Simulation summary

Pd2AlSn4 in R-3m; r2SCAN; formation energy: -0.31 eV/atom
CaCeBi in I4/mmm; r2SCAN+rVV10; formation energy: -0.85 eV/atom
cubic Cs$_{3}$Sb in Fm$\bar{3}$m; r2SCAN+rVV10; formation energy: -0.57 eV/atom
BaPtP$_{2}$ in P2/m; r2SCAN; formation energy: -1.05 eV/atom